{"compound": "the reaction CH3CH2I* → C2H5* + I* on Ru(0001) precovered with 1.3 cod per nm²", "system": "1.59 nm² cell, cod: 1,5-cyclooctadiene", "method": "r2SCAN+rVV10//rev-vdW-DF2", "remark": "the same calculation in rev-vdW-DF2 missed its lab check on clean surfaces' barriers; the clean surface's cell may differ in width; further bonds break past the saddle", "change in transition-state energy from the clean surface, with both energies relative to the gas [eV]": 0.23}
{"compound": "PtAl2", "space_group": "Fm-3m", "system": "Cu migration by the vacancy mechanism, on Al's site, paired with a vacancy of Al, rich limits set by the pure elements or spontaneous vacancies, ignoring other compounds", "method": "RPBE on r2SCAN geometries", "remark": "the same calculation in r2SCAN missed its lab check; diffusion in real samples may be far faster", "activation energy for diffusion including vacancy formation in the platinum-rich limit [eV]": 1.63, "activation energy for diffusion including vacancy formation in the aluminum-rich limit [eV]": 2.95}